HfAgRbTe$_{3}$ [P2$_{1}$/m] / HSE06 / theoretical smallest valence-to-conduction band separation at the same k-point 0.77 eV
RhCa$_{2}$H$_{7}$ [R-3m] / r2SCAN / theoretical smallest valence-to-conduction band separation at the same k-point 3.28 eV
BiSeCl [Pnma] / r²SCAN+rVV10 / theoretical smallest valence-to-conduction band separation at the same k-point 1.80 eV
chalcopyrite-type ZnSiP$_{2}$ / HSE06+D3 / theoretical smallest valence-to-conduction band separation at the same k-point 1.92 eV / ρ 3.50 g cm⁻³ / decomposition energy (negative if stable) -146 meV/atom [experimental value: smallest direct gap 3.03 eV (80 K, thermoreflection), density 3.39 g/cm³ (X-ray)]